Computed values

vdW-DF-C09 predicts that the (001) surface of B20 NiSi [P213] (4.5 Å film) (remark: doubtful: it includes the strain energy of another functional's geometry) has a specific surface energy of 1.51 J/m^2.
PET-OMAD-S (machine-learned potential) gives the Cu<sub>2</sub>ClI(010) surface [Pmc2<sub>1</sub>, orthorhombic] (slab thickness = 21.0 Å) a specific surface energy of 0.06 J/m^2.
LDA gives the Au<sub>2</sub>AgSn(11-20) surface [P-6m2, hexagonal] (slab thickness = 6.2 Å) a specific surface energy of 0.89 J/m^2.
PBE predicts that the CoCuAl<sub>2</sub>(010) surface [Pmc2<sub>1</sub>, orthorhombic] (slab thickness = 15.3 Å) has a specific surface energy of 1.56 J/m^2.
PBE predicts that the (100) surface of TiTaS2 [Imm2] (9.8 Å film) has a specific surface energy of 1.53 J/m^2.
LDA predicts that the NiAs-type chromium monotelluride(11-20) surface (slab thickness = 10.1 Å) (remark: doubtful: it includes the strain energy of another functional's geometry) has a specific surface energy of 0.80 J/m^2.
LDA predicts that the (111) surface of L12 MnPt3 [Pm-3m] (8.9 Å film) has a specific surface energy of 2.18 J/m^2.
r2SCAN predicts that the rock-salt silver(I) chloride(001) surface [Fm-3m, cubic] (slab thickness = 22.2 Å) has a specific surface energy of 0.23 J/m^2.